[HSE06 hybrid DFT] AsF3Ge3O4 [#1]: computed band gap = 4.87 eV
[DFT (PBEsol)] InMn2Ta [#123], spins alternating (100) planes: density = 11.39 g/cm³, mean distance to the nearest neighbour = 2.636 Å
[DFT (PBEsol)] Sr2Sc2O5 [C2/m]: mean electron mass = 0.89 m_e
[SG4] Nb2PtS8Ti [#156]: density of states within about 0.4 eV of the Fermi level = 0.377 states/eV per atom